Computed values

| Formula | Symmetry | Functional | Result |
|---|---|---|---|
| hexagonal GdBr₂F | P6₃/mmc, hexagonal | r2SCAN+rVV10 | gadolinium electric field gradient (V<sub>zz</sub>) 15.6 ×10²¹ V/m²; asymmetry parameter η of the Gd EFG tensor 0.00; magnitude of C<sub>Q</sub>(Gd) 480 MHz; highest Gd NQR frequency 240 MHz; bromine electric field gradient (V<sub>zz</sub>) 1.76 ×10²¹ V/m²; asymmetry parameter η of the Br EFG tensor 0.00 |
| Ca<sub>2</sub>Rh<sub>4</sub>InGa<sub>3</sub> | P-4m2, tetragonal | r2SCAN | calcium electric field gradient (V<sub>zz</sub>) 0.31 ×10²¹ V/m²; asymmetry parameter η of the Ca EFG tensor 0.13; magnitude of C<sub>Q</sub>(Ca) 0.309 MHz; highest Ca NQR frequency 0.066 MHz; indium electric field gradient (V<sub>zz</sub>) -2.85 ×10²¹ V/m²; asymmetry parameter η of the In EFG tensor 0.00 |